| formula | symmetry | functional | remark | result |
|---|---|---|---|---|
| ordered Cs0.75Na0.25Si | Cmcm | DFT (r2SCAN) | - | hull distance 10 meV/atom; crystal binding energy relative to isolated atoms 2.87 eV per atom; ρ 3.16 g cm⁻³ |
| YNbC2 | R-3m | DFT (r2SCAN) | - | compression modulus 211 GPa |
| MgVP2O7 | P21/c | r2SCAN+U | - | stiffness matrix element C44 54.8 GPa; stiffness matrix element C55 67.7 GPa; stiffness matrix element C66 89.8 GPa; stiffness matrix element C15 -18.2 GPa; stiffness matrix element C25 -24.5 GPa; stiffness matrix element C35 24.0 GPa |
| La4CuMn3O12 | P-1 | r2SCAN+U | - | V/N 12.0 A^3/atom |
| LaTiO3 | R-3c | r2SCAN+U | - | number of electrons in occupied 2p states per O atom 4.9; oxygen 2p band centre (filled states only, valence band top at zero) -4.88 eV |
| La6ScSe8 | Fm-3m | r2SCAN+rVV10 | - | number of electrons in occupied 5d states per La atom 2.0; number of electrons in occupied 4f states per La atom 0.2; occupied La 4f band centre relative to E_F -2.66 eV; number of electrons in occupied 3d states per Sc atom 1.7; occupied Sc 3d band centre relative to E_F -3.42 eV; number of electrons in occupied 4p states per Se atom 4.5 |
| C24H28LiN8PrS4 | I-4 | r2SCAN+rVV10 | - | V/N 10.9 A^3/atom |
| K2Zn3SiAs4 | C222 | DFT (r2SCAN) | - | number of electrons in occupied 3p states per K atom 6.0; potassium 3p band centre (filled states only, valence band top at zero) -14.67 eV; number of electrons in occupied 3d states per Zn atom 10; zinc 3d band centre (filled states only, valence band top at zero) -7.22 eV; number of electrons in occupied 3p states per Si atom 2.5; number of electrons in occupied 4s states per As atom 1.8 |
| Zr3Mn8Zn | P3m1 | DFT (r2SCAN) | - | distance between nearest manganese atoms 2.52 Å; distance between the nearest manganese and zinc atoms 2.91 Å; distance between the nearest zirconium and manganese atoms 2.94 Å |
| K3PmY2S6 | C2/m | r2SCAN+rVV10 shifted to the HSE06 gap | 4f levels left out | direct absorption onset at α = 1 μm⁻¹ 3.86 eV; calculated E_onset − E_g 0.63 eV; direct absorption onset at α = 10 μm⁻¹ 3.95 eV; α at 589 nm (direct transitions only) 0.00 per μm; ideal solar cell efficiency η (thickness L = 0.5 μm, direct absorption) 0.2 % |
| Ca2PtIrO6 | C2/m | DFT (r2SCAN) | - | average Bader volume per Ca atom 10.7 Å^3; average Bader volume per Pt atom 12.8 Å^3; average Bader volume per Ir atom 12.3 Å^3; average Bader volume per O atom 11.2 Å^3 |
| Sr2ThHfP4 | P2/m | r2SCAN+rVV10 | - | DOS at E_F 0.008 per eV per atom |